Computed values

Q: What does PBEsol give for Ga2Rh2Sn [No. 164] (remark: without LO-TO splitting)?
A: The ω_max(Γ) is 238 cm⁻¹.

Task: estimate the PET-OMat-S (machine-learned potential) result for WRh2Al [P4/mmm] (remark: without LO-TO splitting).
Answer: ω_max(Γ) 335 cm⁻¹